First-principles data

When a (110) slab of ZrCoBi intermetallic (F-43m) (11.0 Å film) is calculated with SCAN (remark: doubtful: it includes the strain energy of another functional's geometry), the surface energy γ is 1.69 J m⁻².
When a (11-20) slab of Sn5S2Se3 (R-3m) (4.2 Å film) is calculated with DFT-PBE, the surface energy γ is 0.11 J m⁻².
When a (11-20) slab of titanium molybdenum nitride TiMoN (P3m1) (6.0 Å film) is calculated with DFT-PBEsol, the surface energy γ is 2.90 J m⁻².
We ran DFT-r2SCAN on the (100) surface of alpha-cristobalite-like CO2 (P41212) (4.0 Å film) and found that its surface energy γ is -0.78 J m⁻².
We ran WC on a (110) slab of orthorhombic tridymite (silica) (C2221) (4.4 Å film) (remark: doubtful: it includes the strain energy of another functional's geometry) and found that its surface energy γ is 0.53 J m⁻². In the lab, SiO2 (phase not stated) shows a mean surface energy of 0.287 J/m² (surface free energy in vacuo).
When a (100) slab of Si2C (disilicon carbide) (Imm2) (6.5 Å film) is calculated with PET-MAD-S 1.6 (machine-learned potential), the surface energy γ is 1.80 J m⁻².
We ran DFT-PBE on a (110) slab of MgCO3 (magnesium carbonate) (Pnma) (7.0 Å film) and found that its surface energy γ is 0.62 J m⁻².
When a (0001) slab of ω-titanium (14.9 Å film) is calculated with DFT (LDA) (remark: doubtful: it includes the strain energy of another functional's geometry), the surface energy γ is 2.17 J m⁻². As measured, Ti (P63/mmc) has a mean surface energy of 1.7 J/m².
When a (010) slab of WMo intermetallic (Cmmm) (8.9 Å film) is calculated with DFT (LDA) (remark: doubtful: it includes the strain energy of another functional's geometry), the surface energy γ is 3.60 J m⁻².
When a (11-20) slab of trigonal barium disilicide (8.2 Å film) is calculated with DFT (LDA) (remark: doubtful: it includes the strain energy of another functional's geometry), the surface energy γ is 0.76 J m⁻².
We ran PBE+D3(BJ) on the (100) surface of GeSiO4 (Pmn21) (8.3 Å film) (remark: doubtful: it includes the strain energy of another functional's geometry) and found that its surface energy γ is 2.34 J m⁻².
When the (001) surface of C54 TiSi2 (Fddd) (10.6 Å film) is calculated with DFT (LDA) (remark: doubtful: it includes the strain energy of another functional's geometry), the surface energy γ is 2.25 J m⁻².
When a (100) slab of lead tin sulfide Pb4SnS5 (I4/mmm) (8.5 Å film) is calculated with DFT-r2SCAN (remark: doubtful: it includes the strain energy of another functional's geometry), the surface energy γ is 0.25 J m⁻².
We ran MEAM (force field) on a (10-10) slab of NiPd intermetallic (P-3m1) (7.0 Å film) and found that its surface energy γ is 1.28 J m⁻².
We ran PET-OMat-S (machine-learned potential) on a (001) slab of bunsenite (nickel oxide) (12.6 Å film) (remark: not the ground state) and found that its surface energy γ is 0.92 J m⁻².
We ran PET-OMat-S (machine-learned potential) on a (010) slab of platinum nickel silicide PtNiSi2 (Pmc21) (5.9 Å film) and found that its surface energy γ is 1.84 J m⁻².
We ran DFT-r2SCAN on a (11-20) slab of BaSn5 intermetallic (P6/mmm) (8.0 Å film) and found that its surface energy γ is 0.49 J m⁻².
When a (110) slab of L21 NbRu2Al (4.4 Å film) is calculated with DFT-r2SCAN (remark: doubtful: it includes the strain energy of another functional's geometry), the surface energy γ is 2.62 J m⁻².
When a (11-20) slab of zinc tin telluride ZnSnTe3 (R3m) (4.2 Å film) is calculated with MACE-MPA-0 (machine-learned potential), the surface energy γ is 0.03 J m⁻².
We ran PET-OMAD-S (machine-learned potential) on a (001) slab of RuIn3 intermetallic (P42/mnm) (3.6 Å film) and found that its surface energy γ is 1.38 J m⁻².
When a (001) slab of eta-AuSn4 (Ccce) (13.3 Å film) is calculated with DFT-PBE, the surface energy γ is 0.45 J m⁻².
When a (010) slab of tungsten palladium silicide WPdSi (Pnma) (7.3 Å film) is calculated with PET-MAD-S 1.6 (machine-learned potential), the surface energy γ is 2.22 J m⁻².
We ran DFT-PBEsol on a (110) slab of Mn2CoAu intermetallic (P4/mmm) (6.3 Å film) (remark: not the ground state) and found that its surface energy γ is 1.87 J m⁻².
When a (0001) slab of HfC (hafnium carbide) (P63/mmc) (4.6 Å film) is calculated with DFT-PBEsol (remark: doubtful: it includes the strain energy of another functional's geometry), the surface energy γ is 1.85 J m⁻². Experiment gives HfC (phase not stated) a mean surface energy of 1.825 J/m² (1773 K, multiphase equilibrium).
When the (11-20) surface of AgInSn (P3m1) (8.7 Å film) is calculated with DFT-PBEsol, the surface energy γ is 0.54 J m⁻².
We ran DFT (LDA) on the (11-20) surface of InGaP2 (P3m1) (8.0 Å film) (remark: doubtful: it includes the strain energy of another functional's geometry) and found that its surface energy γ is 0.76 J m⁻².
When a (11-20) slab of CoCu intermetallic (P-6m2) (6.1 Å film) is calculated with PET-OMat-S (machine-learned potential), the surface energy γ is 1.97 J m⁻².
We ran DFT-PBEsol on a (11-20) slab of Sn2SSe (R-3m) (6.3 Å film) (remark: doubtful: it includes the strain energy of another functional's geometry) and found that its surface energy γ is 0.57 J m⁻².
When a (001) slab of Co2P (dicobalt phosphide) (Pnma) (6.5 Å film) is calculated with DFT-PBE (remark: doubtful: it includes the strain energy of another functional's geometry), the surface energy γ is 1.91 J m⁻².
When a (001) slab of IrO2 (iridium oxide) (P42/mnm) (7.9 Å film) is calculated with DFT-r2SCAN (remark: doubtful: it includes the strain energy of another functional's geometry), the surface energy γ is 2.86 J m⁻².
When a (001) slab of orthorhombic-I hafnium oxide (10.1 Å film) is calculated with DFT-PBEsol, the surface energy γ is 1.81 J m⁻².
We ran DFT-r2SCAN on a (100) slab of indium aluminum arsenide In4AlAs5 (I-4m2) (8.5 Å film) (remark: doubtful: it includes the strain energy of another functional's geometry) and found that its surface energy γ is 0.61 J m⁻².